Simulation summary

crystal & space group & system & theory & remark & result \\
\hline
Si0.5Ge0.5(100)-(2×1), with one Cl on each dimer atom & - & etch step (*Ge)SiCl3 + *Ge-Cl → *Ge + *Ge + SiCl4(g) (SiCl4 leaving, with a neighbour's Cl; once the site has reacted with 2 Cl2), at the Si that starts bonded to Cl at 2.07, Cl at 2.07, Cl at 2.08, Cl at 2.68 and Ge at 2.55 Å, whose 2.55 Å bond breaks, 1.22 nm² cell & RPBE//r2SCAN+rVV10 & r2SCAN+rVV10 missed its lab check on desorption; includes the strain of a crowded layer; may include the relief of strain in an etched pit; one random arrangement of the alloy & reaction energy (to the separated products) -4.05 eV; desorption energy of the gaseous product -0.17 eV \\
Au hopping along the coincidence-site interface of Cu(111) with Si-terminated cubic 3C-SiC(111) & - & near-coincidence 13:9 cell, rotated through 13.9°, SiC layer under -1.4% and -1.4% in-plane strain & r2SCAN & this method missed its lab check; an idealized interface & segregation energy from its most stable site in bulk Cu (negative if bound) -0.40 eV \\
Sb-doped 2H-MoSe2 (P63/mmc, 6.25% of Se sites substituted, 2.0×10²¹ cm⁻³) & - & ordered uncharged dopants in a bulk layered crystal, r2SCAN+rVV10-optimized lattice of the undoped material, spin-orbit effects ignored & HSE06 on r2SCAN+rVV10 geometries & this method missed its lab check & optical effective mass (undoped host with as many holes in rigid bands) 0.971 m_e; unscreened plasma energy (undoped host with as many holes in rigid bands) 1.69 eV \\
adsorbed HCOO on the rhodium (211) surface already bearing 1.7 methylcyclopentadienyl groups per square nanometer & - & periodic surface cell of 1.78 square nanometres & rev-vdW-DF2 & this method missed its lab check on clean surfaces; the layer has a lower arrangement that the search missed & formation energy (against H2O(g), CH4(g) and H2(g)) 0.57 eV \\
H loss from adsorbed AlH(CH3)2 to give Al(CH3)2* and H* on the Al/Co termination of CoAl(110) after preadsorption of 6.6 Cl atoms nm⁻² & - & periodic surface cell of 0.91 square nanometres & rev-vdW-DF2 & this method missed its lab check on clean surfaces' barriers; it binds differently on the clean surface & energy of the transition state less that on the clean surface, both relative to the gas 0.74 eV \\
hexagonal La2O3 & P-3m1 & Zr_La–F_O pair, charge q = +2, host site O (CN 6, d(O–La) = 2.73 Å) & r2SCAN & such values missed their lab check, which had only other elements & initial-state La 3d binding-energy shift from the perfect crystal (one atom 4.9 Å from the defect's centre) 0.37 eV \\
one adsorbed Ir atom on a (110)-oriented Cu substrate compressed by 3% along both in-plane directions & - & - & transition-state theory on r2SCAN+rVV10 & not checked against measurements; the adatom is metastable, as it's lower once it enters or rearranges the surface; the adatom is partly embedded, or the surface buckles under it; the prefactor is assumed, and may be tenfold off; only a scale, as the barrier is under 3 kT & rate per path of exchange with a surface atom (250 °C) 3.6e+11 s⁻¹; rate per path of exchange with a surface atom (400 °C) 6.4e+11 s⁻¹ \\
initially bare Ta(110), after adsorbing 26.1 O per nm² & - & reaction 1/2 O2(g) → O(surface), 0.92 nm² cell & r2SCAN+rVV10 & this method missed its lab check; a rebuilt layer, which a real surface needn't reach & mean reaction energy (from zero up to this coverage) -4.62 eV; mean reaction energy (from 19.6 per nm² up to this coverage) -3.81 eV \\